transition-state theory on rev-vdW-DF2//r²SCAN+rVV10 (no better than guessing on published processes) predicts that the initial uptake of tricarbonyl(cycloheptatriene)molybdenum after the inhibitor butanal (100 Pa; a full layer wherever it stays) on clean (110) surface of molybdenum in comparison with amorphous SiO2 bearing 4.1 OH per square nanometer (partial pressure of the precursor: 10 Pa) (remark: this method missed its lab check on sticking probabilities; first steps on ideal surfaces, not a film's selectivity; one patch of a glass that a learned potential made; the limits are for a further step that takes 1 s or no time; the slab has a lower form; this approach missed its lab check on selectivity; uptake on Mo(110) may be too low; uptake on SiO2 may be too low) has a lower limit of log10 of the uptake rate on Mo(110) over that on SiO2 (150 °C) of -45.4, a lower limit of log10 of the uptake rate on Mo(110) over that on SiO2 (250 °C) of -37.3, a lower limit of log10 of the uptake rate on Mo(110) over that on SiO2 (350 °C) of -31.8, a upper limit of log10 of the uptake rate on Mo(110) over that on SiO2 (150 °C) of -43.6, a upper limit of log10 of the uptake rate on Mo(110) over that on SiO2 (250 °C) of -33.4 and a upper limit of log10 of the uptake rate on Mo(110) over that on SiO2 (350 °C) of -26.5.